DFT results

Formula & Case & Method & Remark & Result \\
\hline
the transition state for diffusion of H into the Ir(111) surface & the most weakly bound atom of an adsorbed layer of 15.5 H atoms/nm² (9 per cell), with the others left on the surface, between its most stable site on the surface and that up to 2.15 Å deep & rev-vdW-DF2 & rough, as the saddle is mainly a motion of other atoms & lower of the two H vibrational frequencies perpendicular to the path (host atoms fixed) 1023 cm^-1; higher frequency of the two H modes orthogonal to the reaction coordinate in a rigid host 1082 cm^-1 \\
subsurface H interstitial in Pt(111) & most stable subsurface site within 2.15 Å of the surface, 2.1 H per nm² & rev-vdW-DF2 & - & lowest of the three vibrational frequencies of H (host atoms fixed) 519 cm^-1; wavenumber ν̃ of the second highest of three localised hydrogen vibrations in a static lattice 532 cm^-1; frequency ν of the stiffest of the three localized H modes with the host held fixed 1302 cm^-1 \\